{"formula": "Wulff shape of polar orthorhombic (Pca21) ZrO2", "case": "polar axis c, with water at a chemical potential of -1.0 eV from a free molecule's energy at 0 K, built from the faces (001), (010), (011), (100), (101), (110), (111)", "xc": "r²SCAN+rVV10", "remark": "not checked against measurements", "area share of the (101) faces [%]": 6}
{"formula": "the Wulff shape of anatase (I41/amd) TiO2", "case": "bare, built from the faces (001), (100), (101), (110), (112)", "xc": "r²SCAN+rVV10", "remark": "not checked against measurements", "area share of the (101) faces [%]": 93, "area share of the (001) faces [%]": 7, "area share of the (112) faces [%]": 0.0, "area share of the (100) faces [%]": 0.0, "area share of the (110) faces [%]": 0.0}